First-principles data

hydroxylated α-cristobalite SiO₂(101) (4.9 OH/nm², single silanols), etch step (*O)3Si(CH3) + HF(g) + H2O(g) → (*O)3SiF + CH4(g) + H2O(g) (HF replacing CH3, with H2O as the proton's relay), in-plane cell area of 1.63 nm² by HSE06-D3(BJ)//r2SCAN+rVV10 (remark: not checked against measurements; other bonds change too) → reaction energy (from the separated reactants to the separated products) -1.27 eV, reaction energy (from the separated reactants to the adsorbed products, before desorption) -1.74 eV, desorption energy of both gaseous products 0.47 eV
chlorine loss from adsorbed SiBrCl₂ (SiBrCl₂* → SiBrCl* + Cl*) on the Mo/Si-terminated (110) slab of tetragonal MoSi₂ by r2SCAN+rVV10//rev-vdW-DF2 (remark: not checked against measurements) → reaction energy (each species adsorbed separately) -0.27 eV
(110) surface of germanium with every outermost atom terminated by a single hydrogen atom, etch step (*Ge)(*GeH)GeBr2 + HBr(g) → (*Ge)GeBr3 + *GeH2 (HBr breaking the Ge-Ge chain bond; once the site has reacted with 1 HBr), in-plane cell area of 1.36 nm² by HSE06-D3(BJ)//r2SCAN+rVV10 (remark: not checked against measurements; other bonds change too) → reaction energy (from the separated reactants to the product) 0.14 eV
OCHCC(O)O* fragmentation step giving CC(O)O* + HCO* on an Ir(100) slab by r2SCAN+rVV10//rev-vdW-DF2 (remark: not checked against measurements) → reaction energy (each species adsorbed separately) 0.24 eV
the reaction Al(CH3)2Cl2* + Cu* → Al(CH3)Cl2* + Cu(CH3)* on Al/Cu-terminated θ-CuAl2(101) by r2SCAN+rVV10//rev-vdW-DF2 (remark: this method puts whole depositions too far uphill) → reaction energy (each species adsorbed separately) -0.32 eV